Simulation summary

Crystal & Symmetry & System & Theory & Remark & Result \\
\hline
diamond cubic Si & Fd-3m & Al on Si's site next to Pt on Si's site, charge 0, spin 1/2, about C1 symmetry, nucleus: Pt with 3 Si at 2.34 to 2.35 Å and 1 Al at 2.44 Å, part of the defect, 2.35 Å from the atom with the most spin & r²SCAN on HSE06 geometries & - & net spin on the atom (in its Voronoi cell) 0.179 electrons \\
β-gallia & - & Mo$_\text{Ga}$ defect, charge +3, on the Ga site with 4 O at 1.84 to 1.87 Å, atom: O with 1 Mo at 1.76 Å and 1 Ga at 2.19 Å, 1.8 Å from the defect & HSE06 ΔSCF on r²SCAN geometries & such values missed their lab check & core-level O 1s binding-energy shift (relative to the same site in the perfect crystal) 2.23 eV; core-level O 1s binding-energy shift (relative to the mean over O's sites in the perfect crystal) 2.33 eV \\
polycrystalline fcc Au interconnect line with a 1 nm nonconducting liner & - & trench twice as deep as wide, 295 K, diffuse walls, grain length three times the conductor's width & PBEsol + a Boltzmann-Landauer line model & not checked against measurements; some of the line model's inputs missed their lab checks; the grain boundaries' resistance may not be converged; the grain boundaries' resistance may depend on the cell & resistance per length (12 nm wide trench) 389 Ω/μm \\
β-ZrF$_{4}$ (100) surface & - & ligand transfer F* + TiCl4 → Cl* + TiFCl3, which hands Cl to a top Zr atom (originally bonded to 6 F), 1.54 nm² cell & HSE06-D3(BJ)//r²SCAN+rVV10 & r2SCAN+rVV10 missed its lab check on barriers; a higher saddle may lie on the way; a lower path may exist; the saddle may be that of another motion & activation barrier (from the adsorbed state) 0.43 eV; transition-state energy (relative to the separated reactants) -0.49 eV; reverse barrier (from the adsorbed products) 0.05 eV; overall barrier (largest rise from any state to a later one, desorption included) 0.95 eV \\
bare TiN(100) surface & - & TiCl4 adsorbed on a full inhibitor layer of butanethiol (bound by BuSH → C4H9S* + ½ H2; 5.6 per nm²), 1.78 nm² cell & transition-state theory on optB88-vdW//r²SCAN+rVV10 & not checked against measurements; the reference layer relaxed to a lower form; with estimated vibrations & log10 of the rate constant of molecular desorption in s⁻¹ (150 °C) 11.7; log10 of the rate constant of molecular desorption in s⁻¹ (250 °C) 12.6 \\
one Cu atom on free-standing graphene with a 21.8° tilt boundary of pentagons and heptagons & - & - & HSE06+rVV10 on r²SCAN+rVV10 geometries & not checked against measurements & barrier to pass through the sheet from where it lands 5.72 eV \\
indium gallium zinc oxide & No. 10 & Sn$_\text{In}$-V$_\text{In}$ pair, with its cations ordered, in its lowest form at each charge & DD-r²SCAN & not checked against measurements & relaxation volume (charge -2, Fermi level at the valence band top) -1.5 Å³; relaxation volume (charge -2, Fermi level at the conduction band bottom) -8.8 Å³; slope of the formation energy with tensile biaxial strain in the (001) plane (charge -2, Fermi level at the valence band top) 35 meV/%; slope of the formation energy with tensile strain under uniaxial stress along [100] (charge -2, Fermi level at the valence band top) 16 meV/% \\
CHF$_{3}$ adsorbed on hydroxylated m-HfO$_{2}$(-111), 2.3 terminal + 2.3 bridging OH nm⁻² & - & coverage 0.76 per nm², intact & r²SCAN+rVV10 & - & deformation energy of the surface 0.04 eV; deformation energy of the adsorbate 0.05 eV; interaction energy of the deformed adsorbate and surface -0.77 eV; nonlocal dispersion term of the adsorption energy -0.23 eV; zero-point energy change on adsorption 0.03 eV; highest harmonic wavenumber of the adsorbate 3140 cm-1 \\
the third intermediate in the aqueous cleavage of the Si-N bond of Si(OH)3-NHCH3 (a cluster model of SiCN) by OH⁻ & - & 3 further explicit waters, etchant at 1 mol/L, associative path; at this point: adduct & ωB97M-V/SMD//B3LYP-D4 & - & Si-N Wiberg bond order (bond to the leaving group) 0.34; intrinsic atomic orbital charge on the central Si 1.82 e; intrinsic atomic orbital charge on the leaving N -0.61 e \\
B4C & Cm & interstitial Ti & r²SCAN with HSE06 band edges & a lower state may be missing & zero phonon line (hole capture at charge 0) 2.09 eV; relaxation energy (hole capture at charge 0) 0.75 eV; mean phonon energy (hole capture at charge 0) 56 meV; emission width at 300 K (hole capture at charge 0) 0.54 eV \\
polar o-ZrO$_{2}$ with 12.5% of the cations replaced by Ce & - & (111) film at -2% biaxial strain, one quasi-random Zr28Ce4O64 cell & r²SCAN+rVV10 & - & mean Bader charge of Ce 2.41 e; mean Bader charge of Zr 2.69 e; mean Bader charge of O -1.33 e \\
gas-phase dissociative ionization e⁻ + SiMe2(NEtMe) → SiMe2 + NEtMe⁺ (rearranged) + 2 e⁻ & - & - & r²SCAN-D4//ωB97X-D3(BJ) & not checked against measurements & thermochemical threshold energy at 0 K 8.31 eV \\
hydroxyl-terminated α-Al$_{2}$O$_{3}$(0001) at a bridging OH coverage of 15.3 nm⁻² & - & intact adsorbed Zr(NMe2)4, coverage 0.73 per nm² & r²SCAN on r²SCAN+rVV10 geometries & - & shift of the vacuum level by the adsorbate (relative to the adsorbate-free surface) 0.31 eV \\
solid Zr(C12H26N2O2)(OiPr)2 (C12H26N2O2 has SMILES CN(CCN(C)CC(C)(C)[O-])CC(C)(C)[O-]) & - & molecular crystal, space group P-1, 2 formula units per primitive cell, hypothetical packing copied from the Ti analogue & rev-vdW-DF2 & - & mean Zr-O bond length 2.022 Å; mean Zr-N bond length 2.468 Å; shortest intermolecular H-H contact 2.20 Å; shortest intermolecular C-H contact 2.87 Å; shortest intermolecular C-C contact 3.59 Å \\
a-InZnO (In:Zn = 1:5) & - & O atom (bonded to 2 In and 2 Zn at 2.01 to 2.27 Å), defect-free, quenched sample 1 & HSE06 on r²SCAN geometries & such values missed their lab check; a learned potential made the glass & quadrupole coupling C_Q of ¹⁷O -3.07 MHz \\
cobalt disilicide & No. 225 & free-standing [110] nanowire (d = 1.63 nm), 63 atoms per repeat, as Co21Si42 & RPBE on rescaled r²SCAN geometries & this method missed its lab check on elements' work functions & work function 4.72 eV \\
reactant complex of the gas-phase reaction Si(CH3)3(NHSi(CH3)3) + Si(O)(OSiH3)2 → Si(CH3)3(NHSi(OSiH3)2(OSi(CH3)3)) & - & singlet; second reactant: a molecular model of a silanone, which is an Si=O; surface modeled: silica & PBE0-D3(BJ)//ωB97X-D3(BJ) & not checked against measurements & enthalpy at 298 K relative to the separated reactants -155.6 kJ/mol \\
CH$_{3}$CHO(ads) on W(110) & - & - & rev-vdW-DF2 & - & zero-point energy change on adsorption 0.01 eV; net Bader charge on the adsorbate -1.01 e; work function change on adsorption (one adsorbate per 1.14 nm²) -0.41 eV; highest harmonic wavenumber of the adsorbate 3027 cm-1 \\
gaseous MoO2I2 & - & name: diiododioxomolybdenum & CCSD(T)//ωB97X-D3(BJ) & not checked against measurements & vertical ionization energy 9.87 eV; adiabatic ionization energy 9.90 eV; adiabatic electron affinity 2.82 eV \\
F on O's site in amorphous In-Ga-Zn oxide (In:Ga:Zn = 1:3:6) & - & at an O site originally bonded to Ga at 1.83 Å, Zn at 2.04 Å, In at 2.13 Å & HSE06 (relaxed in HSE06) & a learned potential made the glass; not checked against measurements; one site in one model & transition level below conduction band (+1/-1) -0.39 eV \\
fcc Al(111) substrate with a thin melt-and-quench TaN coating & - & layer of 43 atoms per nm², mean of 2 samples, 111 Å² surface cell & r²SCAN + Boltzmann transport & this method missed its lab check; a learned potential made the layer & diffuseness 1 - p of electron scattering (share of drift momentum lost, 0 if specular) 0.947; added resistivity times thickness per surface of a thick film 8.97 μΩ cm nm \\
amorphous In-Ga-Zn oxide (In:Ga:Zn = 10:1:1) & - & O atom (bonded to 3 In and 1 Zn at 2.11 to 2.24 Å), defect-free, quenched sample 1 & LAK on r²SCAN geometries & such values missed their lab check; a learned potential made the glass & quadrupole coupling C_Q of ¹⁷O 3.21 MHz \\
3C-SiC & F-43m & V on Si's site, charge +1 & r2SCAN & - & distance from V to C (the 4 nearest C) 1.92 Å; stretching force constant between V and C (the 4 nearest C) 12.9 eV/Å² \\
clean molybdenum (110) surface & - & inhibitor layer of butanoic acid (bound by nPrCOOH → C4H7O* + O* + ½ H2), 1.54 nm² cell, 0.7 molecules per nm² & r²SCAN+rVV10 & the first product reacted further & work function 4.41 eV \\